{"compound": "wurtzite AlN", "system": "beryllium substitutional on aluminum neighboring a zinc substitutional on aluminum (Be_{Al}–Zn_{Al}), charge +1, spin 3/2, about Cs symmetry, nucleus: Be with 3 N at 1.69 to 1.77 Å, part of the defect, 2.56 Å from the atom with the most spin", "method": "HSE", "remark": "a lower, rearranged state exists; a state with opposed spins is lower; the ground state is unsure", "isotropic ⁹Be hyperfine coupling a [MHz]": 1.46, "axial ⁹Be hyperfine coupling b (A∥ = a + 2b) [MHz]": 0.36, "quadrupole coupling eQVzz/h of ⁹Be [MHz]": 2.02, "field-gradient asymmetry η": 0.33, "net spin on the atom (in its Voronoi cell) [electrons]": 0.015, "net s spin on the atom (in its PAW sphere) [electrons]": -0.003}